- Ru2Al3 [I4/mmm], (110) surface, 4.3 Å film: OFR2 (remark: doubtful: it includes the strain energy of another functional's geometry) surface energy 2.26 J/m²
- Sc2PdAg(110) surface [Fm-3m, No. 225], 7.0 Å thick layer: r2SCAN+rVV10+SOC surface energy 1.43 J/m²
- CsNaPH [P3m1], (11-20) surface, 20.3 Å film: optB86b-vdW (remark: doubtful: it includes the strain energy of another functional's geometry) surface energy 0.42 J/m²
- Sc2PdSi2(100) surface [P4/mbm, No. 127], 9.5 Å thick layer: DFT-r2SCAN surface energy 1.68 J/m²
- Fr2TaOCl5(100) surface [I4mm, No. 107], 10.6 Å thick layer: r2SCAN+D3(BJ)-ATM (remark: doubtful: it includes the strain energy of another functional's geometry) surface energy 0.15 J/m²
- NbVSb4(010) surface [Cm, No. 8], 5.4 Å thick layer: DFT-PBEsol surface energy 1.29 J/m²
- CaScSe2(110) surface [P4/mmm, No. 123], 11.2 Å thick layer: optPBE-vdW (remark: doubtful: it includes the strain energy of another functional's geometry) surface energy 0.50 J/m²
- Ta2Nb5 [I4/mmm], (110) surface, 11.6 Å film: DFT-PBEsol surface energy 2.39 J/m²
- Fe3Co2Pt(10-10) surface [P-3m1, No. 164], 10.5 Å thick layer: DFT-PBEsol surface energy 2.35 J/m²
- Sc6Sb3AsSe2(010) surface [C2/m, No. 12], 11.8 Å thick layer: DFT-r2SCAN surface energy 0.96 J/m²
- CaLaAgTe3 [P21/m], (010) surface, 8.7 Å film: DFT (LDA) (remark: doubtful: it includes the strain energy of another functional's geometry) surface energy 0.82 J/m²
- Nb3Ru(001) surface [Cmcm, No. 63], 9.0 Å thick layer: SevenNet-0 (machine-learned potential) surface energy 2.10 J/m²